DFT results

- (001) orthorhombic Ba1 Mg5 Zn2 surface in Immm, #71: r2SCAN meta-GGA surface energy per unit area 0.77 J m-2
- hexagonal InN(11-20) on top of tetragonal CuInS2(101): r2SCAN+rVV10 with HSE06 band edges ΔEv (film relative to the substrate) -0.492 eV, ΔEc (film relative to the substrate) -0.996 eV